DFT results

At the r2SCAN+rVV10 level, HgGeTe (space group Imm2) shows a compression modulus of 44 GPa. According to HSEsol, monoclinic LaIn$_{15}$Te$_{8}$Se$_{16}$ (space group No. 8) has a calculated electronic band gap of 2.19 eV. According to r²SCAN, hexagonal CeNiAl intermetallic (space group No. 189) has a square root of the Fermi-surface average of v_F² of 2.08 10⁵ m/s, an unscreened plasma frequency along a of 1.50 eV, an ω$_{p}$ (E ∥ b) of 1.50 eV and a plasma frequency along the c axis of 2.66 eV. At the HSEsol level, monoclinic Mg$_{8}$Sn$_{8}$Sb$_{15}$Te (space group No. 5) shows a calculated electronic band gap of 0.00 eV. When GaSe (phase not stated) is measured, the formation enthalpy is -161.2 kJ/mol. At the r2SCAN+rVV10 level, γ-GaSe (space group No. 160) shows a formation energy from the elements of -0.68 eV atom⁻¹. At the r²SCAN level, the (010) surface of La2Pd3Au4 (space group Cmcm) shows a γ$_{surf}$ of 1.11 J m-2. According to r²SCAN, the (012) facet of orthorhombic Ca$_{3}$Pd$_{6}$Bi$_{5}$ intermetallic (space group No. 71) has a γ$_{surf}$ of 0.62 J m-2. According to r²SCAN, the (211) facet of tetragonal Sc$_{4}$Ir$_{3}$Zn intermetallic (space group No. 139) has a γ$_{surf}$ of 1.87 J m-2. According to r²SCAN, orthorhombic CaSnO$_{3}$ has an elongation of the Wulff shape of 1.03, a flatness of the minimum-surface-energy crystal shape of 1.02, a percentage of total facet area from the dominant form in the equilibrium morphology of 41 %, an area-averaged γ of the equilibrium crystal shape (ECS) of 1.46 J m-2, a formation energy at a particle size of 5 nm of -2.357 eV atom⁻¹ and a Wadell sphericity of the Wulff polyhedron of 0.944. According to r²SCAN, hexagonal hafnium palladium antimonide (Hf$_{5}$PdSb$_{3}$) (space group No. 193) has a formation energy from the elements of -0.61 eV atom⁻¹. According to r²SCAN, monoclinic Ag$_{2}$MgSiS$_{4}$ (space group No. 7) has a mean atomic volume of 21.7 Å³ per atom. At the HSE level, monoclinic ordered Ta$_{0.5}$Nb$_{0.5}$O$_{2}$ (space group No. 12) shows a mean atomic volume of 13.5 Å³ per atom.